Simulation summary

Pd3MgIn2 (P-3m1)
functional: DFT-LDA
density of states within about 0.4 eV of the Fermi level: 0.348 states/eV per atom
energy of mixing from PdIn and PdMg in the Pm-3m structure: -51.07 meV/atom

Sc3Zr2TiCo6 (Cmmm)
functional: DFT-LDA
density of states within about 0.4 eV of the Fermi level: 0.935 states/eV per atom
largest spin moment on one atom: 0.001 μB
spin polarisation near the Fermi level: 8.70 %